First-principles data

DFT-r2SCAN predicts that Ti7WCu8P12 (space group Pm) has a shear modulus of elasticity of 74 GPa and a Young's modulus (Y) of 190 GPa.

r2SCAN+rVV10 predicts that Ta3Ge (space group P42/n) has a shear modulus of elasticity of 85 GPa and a Young's modulus (Y) of 226 GPa.

r2SCAN+U predicts that GeMoO4 (space group P2/c) has a shear modulus of elasticity of 115 GPa and a Young's modulus (Y) of 299 GPa.

DFT-r2SCAN gives PbAsO2Cl (space group P2_12_12_1) a shear modulus of elasticity of 14 GPa and a Young's modulus (Y) of 35 GPa.

DFT-r2SCAN gives Zn2CdPt (space group I4/mmm) a shear modulus of elasticity of 30 GPa and a Young's modulus (Y) of 83 GPa.

r2SCAN+rVV10 gives Ni4Cu3BiO12 (space group Im-3) a shear modulus of elasticity of 98 GPa and a Young's modulus (Y) of 257 GPa.

DFT-r2SCAN gives Re2AuPdN4 (space group Pmm2) a shear modulus of elasticity of 129 GPa and a Young's modulus (Y) of 335 GPa.

r2SCAN+rVV10 gives V2Ni2AgNaO8 (space group P2_1/m) a shear modulus of elasticity of 26 GPa and a Young's modulus (Y) of 71 GPa.

DFT-r2SCAN gives AcCoC2 (space group Amm2) a shear modulus of elasticity of 75 GPa and a Young's modulus (Y) of 190 GPa.

r2SCAN+U gives Mn3Si2O25P6 (space group R-3c) a shear modulus of elasticity of 62 GPa and a Young's modulus (Y) of 146 GPa.

DFT-r2SCAN gives KIr2PtGa4 (space group P4/mmm) a shear modulus of elasticity of 33 GPa and a Young's modulus (Y) of 91 GPa.

r2SCAN+rVV10 gives AlYI6 (space group Fdd2) a shear modulus of elasticity of 8 GPa and a Young's modulus (Y) of 20 GPa.

DFT-r2SCAN gives Al2Te2O9 (space group R-3c) a shear modulus of elasticity of 157 GPa and a Young's modulus (Y) of 379 GPa.

r2SCAN+rVV10 gives Bi11Ni6Co2Zr2Er9 (space group C2) a shear modulus of elasticity of 52 GPa and a Young's modulus (Y) of 130 GPa.

DFT-r2SCAN predicts that Zn3Y2 (space group Cmcm) has a shear modulus of elasticity of 38 GPa and a Young's modulus (Y) of 97 GPa.

DFT-r2SCAN predicts that Al4O2(BO4)(BO3) (space group Cmc21) has a shear modulus of elasticity of 98 GPa and a Young's modulus (Y) of 246 GPa.

DFT-r2SCAN gives AlSi4C4N (space group Pmn2_1) a shear modulus of elasticity of 185 GPa and a Young's modulus (Y) of 435 GPa.

DFT-r2SCAN predicts that SnTl3Pt2 (space group Pn-3m) has a shear modulus of elasticity of 22 GPa and a Young's modulus (Y) of 61 GPa.

DFT (LDA) predicts that Sn7Ir3 (space group Im-3m) has a shear modulus of elasticity of 74 GPa and a Young's modulus (Y) of 189 GPa.

DFT-r2SCAN predicts that Mg3Zr2S5 (space group P63/mmc) has a shear modulus of elasticity of 68 GPa and a Young's modulus (Y) of 167 GPa.

DFT (LDA) predicts that RhIrGe2 (space group Pmn21) has a shear modulus of elasticity of 65 GPa and a Young's modulus (Y) of 175 GPa.

DFT-r2SCAN predicts that Y3O2 (space group Immm) has a shear modulus of elasticity of 59 GPa and a Young's modulus (Y) of 151 GPa.

r2SCAN+rVV10 gives CrB2O6 (space group I-42m) a shear modulus of elasticity of 32 GPa and a Young's modulus (Y) of 68 GPa.

r2SCAN+U gives W12PdY11O48 (space group Pm) a shear modulus of elasticity of 76 GPa and a Young's modulus (Y) of 201 GPa.